Computed values

According to rev-vdW-DF2, adsorbed cyclo-C(CHC)CHCHCHCH on the (111) surface of rhodium has a shortest interfacial C–Rh bond, adsorbate C to surface Rh of 1.96 Å and a longest C-C bond length in the adsorbate of 1.48 Å.